Computed values

Q: What does PBEsol give for a neutral missing P atom (site 1 of 2) in ordered NbAs0.5P0.5 [Cc] (pure-element reservoirs, 32-atom supercell)?
A: The energy of formation is 4.78 eV.

Task: estimate the LAK result for a neutral missing Hf atom in C1 Hf1 N1 Ti1 [P4/mmm] ((001) biaxial strain ε = -1% (indexed on the ordered crystal's axes), 32 atoms per cell, elemental reference states) (remark: doubtful: it includes the strain energy of another functional's geometry).
Answer: energy of formation 3.82 eV

Task: estimate the PET-MAD-S 1.6 (machine-learned potential) result for a neutral missing Ti atom (site 1 of 2) in N2 Ti1 W1 [Cm] (pure-element reservoirs, 24-atom supercell).
Answer: energy of formation 3.67 eV

Q: What does LDA give for a neutral Bi-on-Te antisite in Bi4 Se1 Te2 [R-3m] (pure-element reservoirs, 28-atom supercell) (remark: doubtful: it includes the strain energy of another functional's geometry)?
A: The energy of formation is 0.59 eV.

Q: What does PBE give for a neutral Cs-on-Rb antisite in Ag1 Cs2 F6 Rb1 [Fm-3m] (pure-element reservoirs, 40-atom supercell)?
A: The energy of formation is 0.21 eV.

Task: estimate the PET-OMat-S (machine-learned potential) result for a neutral H interstitial defect in kotoite-type Mg3B2O6 (pure-element reservoirs, 44-atom supercell).
Answer: energy of formation 1.73 eV

Q: What does PET-OMat-S (machine-learned potential) give for a neutral Ti-on-Hf antisite in C1 Hf1 N2 Ti2 [I4mm] (pure-element reservoirs, 30-atom supercell)?
A: The energy of formation is 0.20 eV.

Task: estimate the MACE-MPA-0 (machine-learned potential) result for a neutral P-on-In antisite in ordered Al0.25In0.75P [P-43m] (pure-element reservoirs, 32-atom supercell).
Answer: energy of formation 1.76 eV